Calculated properties

Q: What does HSE06 give for a vacancy of Hf next to a vacancy of O in monoclinic HfO2 [P21/c] (remark: the host may rearrange around v_Hf–v_O(0))?
A: The defect magnetic moment μ in the q = 0 state is 0 Bohr magnetons.

Task: estimate the HSE06 result for the complex formed by a substitutional In atom and a substitutional Au atom in Si.
Answer: defect magnetic moment μ in the q = +1 state 1 Bohr magnetons, defect magnetic moment μ in the q = -1 state 1 Bohr magnetons and defect magnetic moment μ in the q = -2 state 0 Bohr magnetons

Task: estimate the HSE06 result for Nb on Zr's site next to a vacancy of O in monoclinic ZrO2 [P21/c] (remark: another spin is within 0.1 eV).
Answer: defect magnetic moment μ in the q = -3 state 0 Bohr magnetons

Task: estimate the HSE06 result for N on C's site in 4H-SiC [P63mc].
Answer: defect magnetic moment μ in the q = +1 state 0 Bohr magnetons

Task: estimate the HSE06 result for C on Al's site next to Zn on Al's site in α-Al2O3 [R-3c] (remark: another spin is within 0.1 eV).
Answer: defect magnetic moment μ in the q = +3 state 1 Bohr magnetons

Task: estimate the HSE06 result for Hf vacancy in HfZrO4 [Pc] (an ordered alloy) (remark: v_Hf can rearrange into a lower defect).
Answer: defect magnetic moment μ in the q = -2 state 0 Bohr magnetons and defect magnetic moment μ in the q = -4 state 0 Bohr magnetons